First-principles data

Formula; Space group; System; Method; Remark; Result
Cs2AgCl7; I4/mmm; [001] axis strained uniaxially by +2.4%; r2SCAN; doubtful; "mean high-frequency relative permittivity 4.549; orientationally averaged refractive index in the long-wavelength limit 2.133"
RuIn3; P42/mnm; +1.2% shear strain between [001] and [110]; PET-MAD-S 1.6 (machine-learned potential); -; "energy difference ΔE with respect to the unstrained lattice 0.762 meV atom⁻¹; shear stress component 0.879 GPa"